DFT results

Sr5V3O13 [P63/m] | r2SCAN+rVV10 | shear modulus: 33 GPa | Young's modulus: 87 GPa
tau-phase U2Co21B6 | r2SCAN | shear modulus: 88 GPa | Young's modulus: 234 GPa
monoclinic Na3WN3 [No. 9] | r2SCAN+rVV10 | shear modulus: 31 GPa | Young's modulus: 79 GPa
cubic YPd3S4 [No. 223] | r2SCAN+rVV10 | shear modulus: 28 GPa | Young's modulus: 78 GPa
Lu7InW8O32 [C2] | r2SCAN+U | shear modulus: 72 GPa | Young's modulus: 189 GPa
Ru5Si3 [Pbam] | r2SCAN | shear modulus: 123 GPa | Young's modulus: 319 GPa
tetragonal Sc2CoIr5B2 [No. 127] | r2SCAN | shear modulus: 112 GPa | Young's modulus: 292 GPa
orthorhombic zinc orthoarsenite [No. 55] | r2SCAN | shear modulus: 19 GPa | Young's modulus: 52 GPa